Calculated properties

1. TS for gas-phase activation of NH$_{3}$ by Mo(CH$_{2}$CHCHCH$_{2}$)$_{2}$ via oxidative addition to form MoH(CH$_{2}$CHCHCH$_{2}$)$_{2}$(NH$_{2}$), reaction path with spin multiplicity 1: ωB97X-D3(BJ) d(N–H) of the breaking bond 1.48 Å, MBO(N–H) for the breaking bond 0.37, length of the developing molybdenum–nitrogen bond 2.06 Å, Mayer bond index for the forming Mo-N bond 0.69, length of the developing molybdenum–hydrogen bond 1.70 Å, Mayer bond index for the forming Mo-H bond 0.51